First-principles data

1. lanthanum magnesium titanium oxide (La2MgTiO6) [P21/c], at the r²SCAN equilibrium geometry: G0W0 and the Bethe-Salpeter equation, for the lowest exciton, which may be dark or indirect calculated optical gap E_opt 4.42 eV
2. RbLi6IrO6 [R-3m]: r2SCAN main component Vzz of the EFG tensor at Ir 28.8 ×10²¹ V/m², EFG asymmetry (Ir) 0.00, magnitude of CQ(Ir) 569 MHz, maximum iridium nuclear quadrupole resonance (NQR) frequency 285 MHz
3. P-43m Cu3TaSe4(110) on I41/amd ScVO4(101): r2SCAN+rVV10 work per unit area to separate the interface into two free surfaces 0.45 J/m²
4. magnesium niobium oxide (Mg3Nb2O8) [Cmce], antisite Nb on the Mg sublattice (Nb(Mg)), Wyck. 4a, frac. coords. 0 0 0, most defect-favoring growth limit: r2SCAN with HSE06 band edges defect formation energy of the -3 charge state for EF at the valence band edge 18.58 eV
5. intermetallic Mg5RhPt6 [Immm]: r2SCAN main component Vzz of the EFG tensor at Rh 1.29 ×10²¹ V/m², EFG asymmetry (Rh) 0.70
6. Ir2Al2Si [P-3m1], 193Ir Mössbauer spectrum: r2SCAN Ir quadrupole splitting -0.95 mm/s, main component Vzz of the EFG tensor at Ir -6.15 ×10²¹ V/m², EFG asymmetry (Ir) 0.00
7. Sr2CuO2Cl [R-3m]: GW (G0W0 from r2SCAN) calculated direct band gap 4.81 eV, spectral weight of the quasiparticle peak at the VBM 0.68, quasiparticle weight at the conduction band minimum 0.79, calculated band gap in the presence of spin-orbit coupling 4.59 eV, calculated smallest direct gap including spin–orbit coupling (SOC) 4.80 eV
8. Y6Au2Se3S [C2/m]: r2SCAN main component Vzz of the EFG tensor at Au -25.8 ×10²¹ V/m², EFG asymmetry (Au) 0.66, magnitude of CQ(Au) 342 MHz, maximum gold nuclear quadrupole resonance (NQR) frequency 183 MHz
9. IrAsSe [Pbca], 193Ir Mössbauer spectroscopy: r2SCAN Ir quadrupole splitting -0.86 mm/s, main component Vzz of the EFG tensor at Ir -5.03 ×10²¹ V/m², EFG asymmetry (Ir) 0.85
10. cesium lithium zinc fluoride (Cs2Li2ZnF6) [R-3m]: r2SCAN magnitude of CQ(Li) 0.389 MHz, maximum lithium nuclear quadrupole resonance (NQR) frequency 0.195 MHz, main component Vzz of the EFG tensor at Zn 0.007 ×10²¹ V/m², EFG asymmetry (Zn) 0.00, magnitude of CQ(Zn) 0.022 MHz, maximum zinc nuclear quadrupole resonance (NQR) frequency 0.007 MHz
11. FeOF [I41/a]: r2SCAN lowest magnon velocity 18 km s⁻¹
12. intermetallic Hf4Co [I4/m]: r2SCAN mean-field ordering temperature 296 K, TCW 296 K, bandwidth of spin-wave excitations 162 meV
13. lanthanum gold antimonide (LaAuSb2) [P4/nmm]: MS2 incompressibility 73 GPa
14. CrRh2 [P63/mmc]: r2SCAN with spin–orbit coupling orbital magnetic moment of chromium with spins along [120] 0.028 μ_B, orbital magnetic moment of rhodium with spins along [120] 0.016 μ_B, μ_orb of Cr (spins ∥ c) 0.000 μ_B
15. Zr6VTe2 [P-62m]: r2SCAN with spin–orbit coupling magnetocrystalline anisotropy energy per unit volume 0.21 MJ/m³, MAE 0.26 meV per magnetic atom
16. LaTiSbO6 [P312], hole-type charge carriers: HSE06 with spin–orbit coupling (remark: The holes are so heavy that they may hop rather than move in bands, which the calculation assumes) (S²σ/τ)_max at T = 300 K 19 ×10¹⁰ W/(m K² s), (S²σ/τ)_max at T = 600 K 26 ×10¹⁰ W/(m K² s), (S²σ/τ)_max at T = 900 K 29 ×10¹⁰ W/(m K² s)
17. mercury tin iodide (Hg2SnI2) [Cmmm]: r2SCAN+rVV10 main component Vzz of the EFG tensor at Hg -28.5 ×10²¹ V/m², EFG asymmetry (Hg) 0.11, magnitude of CQ(Hg) 266 MHz, maximum mercury nuclear quadrupole resonance (NQR) frequency 133 MHz
18. rhombohedral MoS2, antisite S on the Mo sublattice (S(Mo)): r2SCAN+rVV10 with HSE06 band edges trap level Et − Ev (-2/-1) 1.37 eV, trap depth Ec − Et (-2/-1) 0.05 eV
19. intermetallic Sr2NiAuIn4 [Amm2], 197Au Mössbauer spectroscopy: r2SCAN Au quadrupole splitting 1.02 mm/s, main component Vzz of the EFG tensor at Au 9.10 ×10²¹ V/m², EFG asymmetry (Au) 0.61
20. intermetallic BaSc2Ni9 [R-3m]: r2SCAN with spin–orbit coupling magnetocrystalline anisotropy energy per unit volume 0.043 MJ/m³, MAE 0.0050 meV per magnetic atom
21. yttrium gold silicide (YAuSi) [Immm]: r2SCAN EFG asymmetry (Si) 0.47
22. MgHf2Co3 [P4/mmm]: r2SCAN with spin–orbit coupling μ_orb of Hf (spins ∥ c) -0.016 μ_B
23. Sr4Fe3IrO12 [P4/m]: r2SCAN+U magnitude of CQ(Ir) 60.8 MHz, maximum iridium nuclear quadrupole resonance (NQR) frequency 30.4 MHz
24. C17H15N3OS [P-1]: r2SCAN+rVV10 shifted to the HSE06 gap Abbe number Vd 7.2